First-principles data

Task: estimate the DFT (PBE) result for Ba2O6SnZr (Fm-3m) (under 8 GPa) (remark: doubtful: it includes the strain energy of another functional's geometry).
Answer: enthalpy relative to the P4/mmm structure -7.99 meV/atom

Q: What does MACE-MPA-0 (machine-learned potential) give for Al2IrNb (I-4m2)?
A: The bulk modulus is 181 GPa.

Task: estimate the PBE+D3(BJ) result for SnReS3Te (P3m1).
Answer: density 6.758 g/cm³, mean distance to the nearest neighbour 2.603 Å, lattice constant a 3.307 Å, lattice constant c 13.71 Å and mean distance from the Sn site to its 6 nearest neighbours 2.927 Å

Q: What does MACE-MPA-0 (machine-learned potential) give for RbKSb2O6 (P4/mmm)?
A: The formation energy is -1.61 eV/atom.